Calculated properties

BEEF-vdW predicts that tetragonal Cu2GeTe4Zn in I-42m has a volume per atom of 28.9 Å³/atom.